| compound | symmetry | case | theory | remark | result |
|---|---|---|---|---|---|
| Y on the Ga site at the 180° domain boundary on the (10-10) plane in wurtzite GaN | - | IDB*-type inversion domain wall (zigzag), defect in the 0 charge state, areal defect density 1/99 Å⁻², flat-wall migration | r2SCAN on r2SCAN+rVV10 geometries | not checked against measurements | activation energy for the domain wall to step through the defect (easier direction) 3.352 eV; energy barrier for the domain wall to step through the defect in the harder direction 3.570 eV; overall barrier to wall passage through the defect, lower-barrier direction 3.558 eV; Ea for domain-wall motion past the defect (overall, hard direction) 3.578 eV; ΔE‡ for motion of the undefected domain wall, same area of wall 3.418 eV |
| Si-I | - | Zn_Si–F_i complex, charge +1, spin 1, about Cs symmetry, nucleus: Si with 4 Si at 2.34 to 2.36 Å, 5.76 Å from the atom with the most spin | r2SCAN on HSE06 geometries | the ground state is unsure; not fully relaxed; sensitive to the k-mesh; the isotropic part lacks core polarization | isotropic hyperfine constant a(²⁹Si) -3.50 MHz; ²⁹Si dipolar hyperfine coupling T (A∥ = a_iso + 2T) -0.85 MHz |
| cubic RhAl | Pm-3m | free-standing 0.58 nm diameter [100] nanowire, 6-atom Al3Rh3 repeat unit, axial transport at 300 K | PBEsol on rescaled r2SCAN geometries | not checked against measurements | ballistic Landauer conductance at μ − EF = -0.2 eV 3.85 G₀; ballistic Landauer conductance at μ − EF = -0.1 eV 3.12 G₀; ballistic Landauer conductance at μ − EF = +0.1 eV 3.73 G₀; ballistic Landauer conductance at μ − EF = +0.2 eV 3.07 G₀ |
| freestanding (100)-oriented monoclinic ZrO2 (P21/c) thin film with a thickness of 4 cation layers | - | before adsorption | HSE06 on r2SCAN+rVV10 geometries | this method missed its lab check; the k-mesh can miss a band edge | mean bulk-based ionization potential (IP) of the top and bottom surfaces 8.52 eV |
| substitutional germanium impurity on a host site 3.9 Å below the stepped (10-15) face of ruthenium | - | - | BEEF-vdW on rescaled rev-vdW-DF2 geometries | the same calculation in rev-vdW-DF2 missed its lab check on pure metals | formation energy of substitutional Ge on the Ru site (referenced to the elemental solids) 0.18 eV |
| monoclinic HfO2 | P21/c | point defect Fe_i, at the global minimum of its migration energy profile | DFT-PBEsol | the supercell may bias an open shell's anisotropy; not checked against measurements | minimum principal component of the elastic dipole tensor for q = 0 (positive = expansive) 1.2 eV; intermediate eigenvalue of the elastic dipole tensor in charge state 0 (positive for lattice expansion) 6.3 eV; largest principal value of the elastic dipole tensor in charge state 0 (positive for lattice expansion) 13.1 eV |
| gaseous AlMe3(NCMe) | - | name: (acetonitrile)trimethylaluminium | ωB97M-V//ωB97X-D3(BJ) | - | energy change on structural relaxation of the cation after vertical ionization -0.95 eV |
| gaseous TaCl3(OH) | - | name: trichloro(hydroxo)tantalum | ωB97M-V without VV10//ωB97X-D3(BJ) | not checked against measurements | mean static electronic polarisability 13.3 Å³ |